Simulation summary

## Al3Y intermetallic (space group P63/mmc), stoichiometric crystal
r2SCAN + transition-state theory with r2SCAN vibrations results
remark: this method missed its lab check on diffusion in compounds; a lower path may exist
activation energy for net-transport (non-tracer) diffusion of whole formula units along the c axis at 300 °C: 5.13 eV
log10 D_c of whole formula units (D_c in cm²/s, net transport along c, not tracer) at 100 °C: -66.3
log10 D_c of whole formula units (D_c in cm²/s, net transport along c, not tracer) at 300 °C: -42.2
log10 D_c of whole formula units (D_c in cm²/s, net transport along c, not tracer) at 400 °C: -35.5
pre-exponential factor of the net-transport (non-tracer) diffusion coefficient of whole formula units along the c axis: 800 cm²/s
c-axis activation volume for net diffusive transport of whole formula units (not tracer diffusion): 0.64 atomic volumes

## amorphous form of InGaZnO4, Ga atom (bonded to 5 O; to 4 O without the defect; 3.60 Å from the defect) at interstitial H (charge -1; as a hydroxyl; nearest metals Zn at 2.4 Å, Zn at 2.5 Å, In at 2.6 Å, Zn at 3.0 Å and Ga at 3.4 Å)
LAK on r2SCAN geometries results
remark: such values missed their lab check; a learned potential made the glass; metals trap two of the electrons, and in HSE06 such forms are almost never as stable as charge +1; the sign means little, as η is near 1
⁷¹Ga quadrupolar coupling constant C_Q: -11.4 MHz

## gas-phase reaction Si(CH3)3(OC(CH3)(CHC(CH3)(O))) → Si(CH2)(CH3)(OC(CH3)(CHC(CH3)(O))) + CH4
transition-state theory on CCSD(T)//PBE0-D3(BJ) with Lindemann falloff results
remark: the same calculation in ωB97M-V missed its lab check on main-group rates
log10 k (s⁻¹) at 300 °C in 100 Pa N2: -16.8

## gas-phase dissociative ionization e⁻ + GaH2(NMe2) → GaH(NMe2)⁺ + H + 2 e⁻
ωB97M-V//ωB97X-D3(BJ) results
remark: not checked against measurements
thermochemical threshold E_th(0 K): 10.02 eV